Crystal, Case, Method, Remark, A_iso(¹¹⁵In) [MHz], Smallest-magnitude principal value of the ¹¹⁵In hyperfine tensor [MHz], Principal ¹¹⁵In hyperfine coupling constant of intermediate magnitude [MHz], Largest-magnitude principal value of the ¹¹⁵In hyperfine tensor [MHz]
InGaZnO4 (amorphous), "In atom (neighbours O at 2.07, 2.12, 2.13, 2.16 and 2.18 Å; nearest metal Zn at 3.19 Å; 4.91 Å from the defect) at an O vacancy holding one H (charge 0; as H on metal; the missing O was bonded to 2 In and 1 Zn; nearest metals In at 2.0 Å, In at 2.0 Å, Zn at 2.2 Å, Ga at 2.9 Å and Ga at 3.0 Å)", HSE06 on r2SCAN geometries, not checked against measurements; a learned potential made the glass; it may ionize in a larger cell; this method's Ga and In couplings were 30 to 70% too small in two measured radicals; the isotropic part lacks core polarization; this form is never the stable one in HSE06, 48.7, 46.7, 47.1, 52.5